First-principles data

Formula & Space group & Case & Theory & Remark & Result \\
\hline
monoclinic wolframite NbScO$_{4}$ & - & antisite niobium on the scandium sublattice & HSE06 hybrid DFT & - & PL band width W(300 K) for hole capture by the +1 state 0.69 eV \\
Al$_{2}$SrSe$_{4}$ & Cccm & substitutional fluorine on the selenium site, at fractional coordinates (0.24, 0.92, 0), position 8l & r²SCAN+rVV10 with HSE06 band edges & - & PL band width W(300 K) for hole capture by the 0 state 0.63 eV \\
Nb$_{2}$Bi$_{2}$SrO$_{9}$ & Cmc2$_{1}$ & substitutional tin on the bismuth site & r²SCAN with HSE06 band edges & - & PL band width W(300 K) for hole capture by the -1 state 0.63 eV \\
AgLaBaSe$_{2}$S & Cmcm & substitutional zirconium on the lanthanum site & r²SCAN+rVV10 with HSE06 band edges & further charges may be stable & PL band width W(300 K) for hole capture by the 0 state 0.33 eV \\